Formula; Symmetry; System; Functional; Remark; Seebeck coefficient (1e+18 cm⁻³ doping, 900 K) [μV K⁻¹]; Seebeck coefficient (1e+19 cm⁻³ doping, 900 K) [μV K⁻¹]; Seebeck coefficient (1e+20 cm⁻³ doping, 900 K) [μV K⁻¹]; Seebeck coefficient (1e+21 cm⁻³ doping, 900 K) [μV K⁻¹]
Ag2HgGeTe2Se2; #5; hole-type charge carriers; r2SCAN + SOC; The undoped crystal's own electrons and holes change the coefficient by 10 μV/K or more up to 10¹⁸ per cm³ at 300 K, up to 10¹⁹ at 600 K and up to 10²⁰ at 900 K, and the second set's often at heavier doping and lower temperature too. Those values, of which some even have their sign reversed, hang on the gap, and on giving electrons and holes the same relaxation time. r2SCAN usually makes a gap too narrow. HSE06 gives these bands a gap of 0.46 eV; -111; -23; 254; 137